Formula  Case  Functional  Remark  Result
Pca2₁ HfO2 with 6.25% Y on cation sites, compensated by vacancies on 1.56% of O sites  (111) film, equibiaxial strain -3%, one SQS realization, cell contents Hf30Y2O63  r2SCAN  not checked against measurements  orientationally averaged static dielectric constant, clamped cell 20.8; static dielectric constant perpendicular to the film plane at constant strain 22.4; mean high-frequency relative permittivity 4.66; εaa(0) at fixed strain, a being the long axis 18.1; static relative permittivity εr along the b axis at constant strain 21.6; ε33^S (static, polar axis c) 22.7
ZrO2:Ca (9.38 cat%) in the monoclinic P21/c phase with compensating V_O on 4.69% of sites  fully relaxed Zr29Ca3O61 supercell, one special quasi-random structure  HSE06  -  orientationally averaged static dielectric constant, clamped cell 18.8; lowest principal static dielectric constant at constant strain 16.6; intermediate principal static dielectric constant (strain-clamped) 19.3; largest eigenvalue of the static dielectric tensor at fixed strain 20.5
Pca2₁ HfO2 with 12.5% In on cation sites, compensated by vacancies on 3.12% of O sites  fully relaxed Hf28In4O62 supercell, one special quasi-random structure  HSE06  -  orientationally averaged static dielectric constant, clamped cell 21.1; εaa(0) at fixed strain, a being the long axis 18.5; static relative permittivity εr along the b axis at constant strain 21.1; ε33^S (static, polar axis c) 23.7
TiO2 (rutile phase, 8-f.u. supercell, 1 Ti replaced with Hf)  (110) layer locked in plane to the MoO2 lattice, single-domain monoclinic Cm, parent rutile cell with b ≥ a, all lattice vectors held fixed, 0 K  PBEsol  the same calculation in r2SCAN+rVV10 missed its lab check; for one orientation of the dopants; the cell is polar, so this may be a frozen ferroelectric's response; undoped rutile TiO2 comes out much too soft  average static dielectric constant 68.2; static dielectric constant εs normal to the film plane 90.4; a-axis static dielectric constant 61.3; static κ along the b axis 61.3; static permittivity εc 81.9
tetragonal (P42/nmc) ZrO2 with Al on 6.25% of the cation sites, Ce on 3.12% of the cation sites and compensating vacancies on 1.56% of the O sites  stress-free, one quasi-random Zr29Al2CeO63 cell  HSE06  the same calculation in r2SCAN+rVV10 missed its lab check; the tetragonal cell is distorted, and is tetragonal only on average  orientationally averaged static dielectric constant, clamped cell 35.9; lowest principal static dielectric constant at constant strain 20.3; intermediate principal static dielectric constant (strain-clamped) 42.5; largest eigenvalue of the static dielectric tensor at fixed strain 44.8
monoclinic (P21/c) ZrO2 with Al on 6.25% of the cation sites and compensating vacancies on 1.56% of the O sites, with the dopants filling adjacent cation planes in turn, normal to the polar phase's b axis  stress-free, Zr30Al2O63 cell  r2SCAN  -  orientationally averaged static dielectric constant, clamped cell 19.7; lowest principal static dielectric constant at constant strain 17.1; intermediate principal static dielectric constant (strain-clamped) 20.2; largest eigenvalue of the static dielectric tensor at fixed strain 22.0
polar orthorhombic (Pca21) ZrO2 with Lu on 18.8% of the cation sites and compensating vacancies on 4.69% of the O sites  stress-free, one quasi-random Zr26Lu6O61 cell  LDA  the polar phase is strongly distorted  orientationally averaged static dielectric constant, clamped cell 27.9; εaa(0) at fixed strain, a being the long axis 23.9; static relative permittivity εr along the b axis at constant strain 25.7; ε33^S (static, polar axis c) 34.0
Lu-Nb co-doped m-ZrO2 (P21/c), 3.12 cat% Lu and 3.12 cat% Nb  fully relaxed Zr30LuNbO64 supercell, one special quasi-random structure  LDA  -  orientationally averaged static dielectric constant, clamped cell 19.8; lowest principal static dielectric constant at constant strain 16.0; intermediate principal static dielectric constant (strain-clamped) 20.7; largest eigenvalue of the static dielectric tensor at fixed strain 22.6
La/Sc co-doped CaTiO3 perovskite (2 La replacing Ca and 2 Sc replacing Ti per 8 f.u.)  1 SQS cell, unstressed, sp. gr. P1, apc ≤ bpc ≤ cpc, monodomain, 0 K, const. strain  r2SCAN+rVV10 with PBEsol's Born charges and ε∞  this method missed its lab check; the perovskite cell's tilts and polarity may come from its cation order; functionals disagree on how polar it is; the cell is polar, so this may be a frozen ferroelectric's response; r2SCAN+rVV10 overestimates undoped CaTiO3's permittivity  average static dielectric constant 139; a-axis static dielectric constant 280; static κ along the b axis 80.8; static permittivity εc 57.3
tetragonal ZrO2 (P42/nmc) whose cation sites are 6.25% Al and 3.12% Ge and whose O sites are 1.56% vacant for charge compensation  fully relaxed Zr29Al2GeO63 supercell, one special quasi-random structure  r2SCAN+rVV10  this method missed its lab check; the tetragonal cell is distorted, and is tetragonal only on average  orientationally averaged static dielectric constant, clamped cell 34.0; lowest principal static dielectric constant at constant strain 20.6; intermediate principal static dielectric constant (strain-clamped) 35.2; largest eigenvalue of the static dielectric tensor at fixed strain 46.3
monoclinic (P21/c) HfO2 with Al on 3.12% of the cation sites and V on 3.12% of the cation sites  stress-free, one quasi-random Hf30AlVO64 cell  r2SCAN  -  orientationally averaged static dielectric constant, clamped cell 18.9; lowest principal static dielectric constant at constant strain 15.4; intermediate principal static dielectric constant (strain-clamped) 19.7; largest eigenvalue of the static dielectric tensor at fixed strain 21.7
monoclinic Hf0.5Zr0.5O2, space group P21/c, with Ti substituted on 18.8% of the cation sublattice  fully relaxed Hf13Zr13Ti6O64 supercell, one special quasi-random structure  PBEsol  -  orientationally averaged static dielectric constant, clamped cell 22.1; lowest principal static dielectric constant at constant strain 17.4; intermediate principal static dielectric constant (strain-clamped) 22.8; largest eigenvalue of the static dielectric tensor at fixed strain 26.2